PBEsol predicts that ZrHfCaN3 (space group P3m1, trigonal) (wavelength: 555, thickness: 200) has a redness a* of -1, a yellowness b* of -18, a chroma C* of 18, a share of sunlight that a flat surface absorbs of 54 %, a transmittance of daylight through a film 200 nm thick of 9 % and a width of the hyperbolic range of photon energy of 0.17 eV.
r2SCAN gives the (211) surface of Al2SnTe (space group I-42d) a surface energy of 0.59 J/m2.
the Boltzmann equation for a metal (r²SCAN, scaled by Ziman's formula, with PBEsol's spin-orbit correction) gives TiWSi4 (space group P4/mmm) (spin-orbit: if heavy) a phonon-limited resistivity at 77 K by Ziman's formula in r2SCAN, with any correction for spin-orbit coupling of 1.66 μΩ cm.
HSE06 gives Rb2TlGaTe4 (space group I-42m) a theoretical least direct gap of 1.50 eV and a theoretical band gap with spin-orbit coupling of 0.93 eV.
an optimally tuned hybrid (PBE-based) gives Bi2O2S (space group Pnnm) a tuned share of exact exchange at short range of 20.5 % and a spread of the Wannier function that it's tuned on of 3.07 Å².
HSE06 predicts that GaCu2BS4 (space group Pna21, orthorhombic) has a theoretical band gap of 2.61 eV.
r2SCAN gives Sc2Os3Ge (space group R-3m) (remark: the magnetic order is undecided) a largest atomic moment of 0.46 μB, a magnetisation of 0.16 T, a size of the spin polarisation at Fermi level of 5 % and a lead of parallel spins over the best other order of 3 meV per magnetic atom.
r2SCAN gives the (11-20) surface of MgTiAs2O6 (space group P3m1) a surface energy of 0.51 J/m2.
r²SCANh predicts that orthorhombic CaGe2O5 has an energy of formation of -2.29 eV/atom.
r2SCAN gives the TiZnMgGeN4(102) surface (space group I-4, tetragonal) a surface energy of 1.94 J/m2.
As measured, HgF2 (Fm-3m) has a cohesive energy of 2.25 eV per atom (heats of formation). r2SCAN predicts that HgF2 (space group P42/mnm, tetragonal) has a density of 7.91 g/cm³, an energy above competing phases of 50 meV/atom and a cohesive energy of 2.30 eV/atom.
HSE06 gives NiMg3O4 (space group R-3m, rhombohedral) a highest vibration at Γ, without the longitudinal shift, in HSE06 of 680 cm⁻¹, a strength of the strongest infrared line in HSE06 of 3042 km/mol per formula unit, a strength per volume of all the infrared lines in HSE06 of 64.31 km/mol per Å³, a share of the strongest infrared line in the strength of all, in HSE06 of 64 % and a frequency of the strongest infrared line in HSE06 of 396 cm⁻¹.
r²SCAN+U predicts that the Ta4Cu2O11(10-1) surface (space group C2/c, monoclinic) has an ionization energy of 6.47 eV.
r2SCAN gives the (011) surface of LiPr2FeO6 (space group P21/c) (remark: 4f levels left out) an ionization energy of 4.89 eV.
r²SCAN+rVV10 predicts that the AlAuTe2(101) surface (space group I-42d, tetragonal) has a surface energy of 0.32 J/m2.
DD-r²SCANH with spin-orbit coupling gives Mg11Ba2Tl2Sb2F34 (space group P-1, triclinic) a theoretical band gap of 7.95 eV.
HSE06 gives MgNa2SiS4 (space group I-42m, tetragonal) a theoretical least direct gap of 4.54 eV.
r²SCAN+U gives MoCu2O4 (space group P-1, triclinic) a theoretical band gap of 1.40 eV.
r2SCAN gives La2CaBaO2F6 (space group R3m, rhombohedral) a theoretical band gap of 4.68 eV.
r²SCAN, with independent particles predicts that YZnGa (space group P63mc) (gap: HSE06, wavelength: 365, period: 100, width: 30, height: 150) has a film's refractive index n at 365 nm of 2.69 and a film's extinction coefficient k at 365 nm of 2.27.
HSE06 predicts that ScAgBa2O4 (space group P4/mmm, tetragonal) has a theoretical band gap of 3.15 eV.
r²SCAN+rVV10 predicts that SrO2 (space group C2/c, monoclinic) has a bulk modulus of 53 GPa.
r²SCAN+rVV10 gives Al2In4CdAs4Se4 (space group I-4m2, tetragonal) a volume of 27.4 Å³/atom.
r²SCAN+rVV10 gives BeKP (space group Pnma, orthorhombic) a volume of 22.2 Å³/atom.
r²SCAN+U, with HSE06's ε∞ gives Ti5Cr4GeO18 (space group P-1, triclinic) a highest vibration at Γ, with the longitudinal shift of 851 cm⁻¹ and a static birefringence of 1.88.
In the lab, CoO (Fm-3m) shows a Curie-Weiss temperature of -330 K (MgO type). r²SCAN+U fit to orders predicts that cubic CoO (space group Fm-3m, cubic) (transition: Néel) has a mean-field Néel temperature by the fit to orders of 351 K, a Curie-Weiss temperature by the fit to orders of -198 K, a magnon bandwidth by the fit to orders of 68 meV and a magnon speed by the fit to orders of 19.7 km/s.
r2SCAN gives Ta2Cu3Li3Te8 (space group R3m, rhombohedral) a volume of 30.1 Å³/atom.
r2SCAN gives CaMg2AsP (space group P3m1) an electronic permittivity by r2SCAN of 7.35.
r2SCAN gives LaNa3N (space group P4/nmm, tetragonal) an energy of formation of -0.58 eV/atom.
HSE06 predicts that Si13As9 (space group P2/m) has a theoretical band gap of 1.49 eV.
HSEsol predicts that Al3ZnAs3S (space group Pmn21, orthorhombic) has an electronic permittivity of 7.62, a lowest optical vibration at Γ of 61 cm⁻¹ and a highest vibration at Γ, with the longitudinal shift of 419 cm⁻¹.
r²SCAN+rVV10 predicts that IrSiSe (space group P21/c) has an energy of formation of -0.64 eV/atom.